HSE06+D3(BJ) gives FeTeCl₇ (P1, #1) (under an applied pressure of 4 GPa) a calculated band gap of 2.7 eV.
DFT-LDA gives Ca5PdCu4 (P4/mmm) a calculated band gap of 0.0 eV.
DFT-LDA predicts that CdZn5SSe5 (P3m1) has a calculated band gap of 1.2 eV.
DFT-LDA gives Fe₂Pt₃Pd₇ intermetallic (C2/m, #12) (sheared by +3.6% between the [010] and [100] axes) a calculated band gap of 0.0 eV.
HSE gives Ti₅Cu₃Al₂ intermetallic (P3m1, #156) a calculated band gap of 0.0 eV.
B3PW91 gives ordered In₀.₆Al₀.₄Sb₀.₈As₀.₂ (Imm2, #44) a calculated band gap of 1.1 eV.
HSE predicts that RuRhNiAg intermetallic (Cmm2, #35) has a calculated band gap of 0.0 eV.
r2SCAN+D3(BJ) predicts that lanthanum(III) oxide (La₂O₃) (Pnma, #62) ((100)-plane biaxial strain: +1%, cell clamped out of plane) has a calculated band gap of 3.0 eV. Measurements on unstrained La2O3 (P-3m1) find a band gap of 6.0 eV (approximate).
LDA+U gives KBiZr2O6 (R3) a calculated band gap of 3.2 eV.
MS-B86bl predicts that Ba2Os3O8 (C2/m) has a calculated band gap of 0.0 eV.
rVV10 gives titanium dichloride (TiCl₂) (Fmm2, #42) ((010)-plane biaxial strain: +1%, cell clamped out of plane) a calculated band gap of 0.7 eV.
HSE gives ordered Zn₀.₂₅Cd₀.₇₅S (P4̄3m, #215) a calculated band gap of 2.3 eV.
HISS predicts that C10H9NO2 (P21) (at 4 GPa) has a calculated band gap of 4.0 eV.
HSE gives Y₄CoRh₅Sn₄ intermetallic (Pm, #6) a calculated band gap of 0.0 eV.
HSE12 gives ordered Sn₀.₅Si₀.₅S₀.₅Se₁.₅ (P2₁/m, #11) a calculated band gap of 1.6 eV.
r²SCAN gives TiPt₂Al₅ intermetallic (I4/mmm, #139) a calculated band gap of 0.0 eV.